Calculated properties

According to HSE, OSn (space group Pca2_1) has a calculated least direct gap of 3.00 eV. Experiment gives OSn (P4/nmm) a smallest direct gap of 2.27 eV.